Computed values

At the DFT (r2SCAN) level, the 105 O atoms in amorphous In-Ga-Zn oxide (In:Ga:Zn = 10:1:1) (defect-free, quenched sample 6) (remark: such values missed their lab check; a learned potential made the glass) shows a site-averaged absolute value of C_Q for ¹⁷O (all O sites) of 3.06 MHz, an average absolute nuclear quadrupole coupling constant (C_Q) of ¹⁷O for the 36 sites with 3-fold metal coordination of 4.28 MHz and an average absolute nuclear quadrupole coupling constant (C_Q) of ¹⁷O for the 69 sites with 4-fold metal coordination of 2.43 MHz. At the HSE06 on r²SCAN geometries level, the 99 O atoms in amorphous indium gallium zinc oxide with an atomic ratio of In:Ga:Zn = 2:1:1 (pristine, quenched model 8) (remark: such values missed their lab check; a learned potential made the glass) shows a site-averaged absolute value of C_Q for ¹⁷O (all O sites) of 3.32 MHz, an average absolute nuclear quadrupole coupling constant (C_Q) of ¹⁷O for the 31 sites with 3-fold metal coordination of 4.81 MHz and an average absolute nuclear quadrupole coupling constant (C_Q) of ¹⁷O for the 66 sites with 4-fold metal coordination of 2.62 MHz. According to DFT (r2SCAN), amorphous indium gallium zinc oxide with an atomic ratio of In:Ga:Zn = 1:1:4 (defectless) (remark: such values missed their lab check; a learned potential made the glass) has a site- and sample-averaged magnitude of the quadrupolar coupling C_Q for ¹⁷O (6 quenched samples) of 3.07 MHz, a lowest per-sample mean magnitude of the ¹⁷O nuclear quadrupole coupling constant C_Q across 6 quenched samples of 2.97 MHz, a highest per-sample mean magnitude of the ¹⁷O nuclear quadrupole coupling constant C_Q across 6 quenched samples of 3.19 MHz, a 1σ scatter of the mean absolute C_Q = e²qQ/h of ¹⁷O over 6 quenched samples of 0.08 MHz, a mean size of the quadrupole coupling C_Q of ⁶⁷Zn, mean over 6 quenched samples of 20.1 MHz and a mean size of the quadrupole coupling C_Q of ⁶⁷Zn, lowest of 6 quenched samples of 18.3 MHz.